Computed values

According to r²SCAN, Ag on Ta's site in amorphous Ta4N5 (mean over sites) (remark: not checked against measurements; a learned potential made the glass; some hops differ from the host atom's; only 2 sites gave a value; sites were chosen for an easy hop of the host's atom) has an attractive interaction energy with a neighbouring Ta vacancy (negative if repulsive) of -0.60 eV. At the GGA-PBEsol level, an ordered alloy with O substituting for 1 of 8 N atoms in aluminium nitride (AlN) (P6_3mc) (wurtzite, Al8N7O cell, neutral, P1, pulled along [0001], remaining stresses relaxed) (remark: may be of another magnetic state; the cell distorts with no load, and only one orientation of that was followed; a metastable form, as the cell has a lower one with no load) shows a tensile Cauchy stress σ at a strain of 1% of 2.95 GPa, a tensile Cauchy stress σ at a strain of 2.5% of 7.54 GPa, a tensile Cauchy stress σ at a strain of 5% of 15.2 GPa, a tensile Cauchy stress σ at a strain of 7.5% of 22.4 GPa, a tensile Cauchy stress σ at a strain of 8.8% of 25.6 GPa and a tensile Cauchy stress σ at a strain of 10% of 27.9 GPa. At the RPBE on rescaled r2SCAN geometries level, an interstitial Cl atom (Cl_{i}) in rhodium monosilicide (RhSi) (Pnma) (minimum-energy position, for HCl decomposing to dissolved Cl and free H2) (remark: not checked against measurements) shows a solution energy E_sol excluding zero-point energy of 6.02 eV and an energy of dissolution (r2SCAN ZPVE included) of 6.03 eV. According to r2SCAN+rVV10, the reaction SiH3* → SiH2* + H* (decomposition of an adsorbed fragment; the group's H moves to a surface Ga atom that is two bonds from its site, and its Si atom bonds to a surface Sb atom that is bonded to its site) at two bonded surface atoms (Ga-SiH3 and Sb-H) on otherwise uncovered (110) surface of GaSb (slab model with a 1.58 nm² lateral cell) has a formed H-Ga bond length in the final state (FS) of 1.56 angstrom and a formed Si-Sb bond length in the final state (FS) of 2.62 angstrom.